Calculated properties

[PET-MAD-S 1.6 (machine-learned potential)] TiPt₃Si₄ (space group Pm, #6): K0 = 152 GPa